Simulation summary

crystal  symmetry  case  measured  method  remark  computed energy gap [eV]
BiMnS2Br  C2/m  (100)-oriented surface, 12.5 Å thick layer  -  HISS  not the ground state  1.71
Pd2Co  C2/m  (100)-oriented surface, 19.4 Å thick layer  -  HSE06  -  0.00
Zn3Au3Ca  P63/m  (11-20)-oriented surface, 8.3 Å thick layer  -  HSE06  -  0.00
PtIrGe4  -  (110) slab, approx. thickness 8 Å, Pd instead of the outermost Ir  -  HSE06  -  0.00
NiPt2TiZr2  P21/m  -  -  HSE06  -  0.00
Al2Ag2STe3  P1  -  -  HSE06  -  2.10
InCaClBr2  Cmcm  (100)-oriented surface, 8.5 Å thick layer  -  PBEsol  -  2.63
PtBa4P  C2/c  (001)-oriented surface, 12.7 Å thick layer  -  HSE06  -  0.00
wurtz-stannite ZnAg2SiS4  -  (110)-oriented surface, 10.0 Å thick layer  bulk ZnAg2SiS4 (monoclinic, Pc): band gap 3.28 eV (direct)  r²SCAN  -  2.40
TeO2  Fdd2  (010)-oriented surface, 13.2 Å thick layer  bulk TeO2 (amorphous): optical gap 3.79 eV (bulk glass)  HSE06  -  4.53
Sc6SiSe3S2  C2/m  -  -  HSE06  -  0.00
TlKCl4  I41/a  (101)-oriented surface, 12.6 Å thick layer  -  HSE06  -  4.03
CuCaO2  Cmmm  -  CuCaO2 (P4/mmm): band gap 1.5 eV  HISS  -  0.00
AgRuZrSc  P4mm  -  -  r²SCAN  -  0.00
ZrNi5B2  Immm  (010) surface, 15.2 Å film  -  HSE06  -  0.00
PdScP  P-62m  (10-10)-oriented surface, 11.3 Å thick layer  -  HISS  -  0.00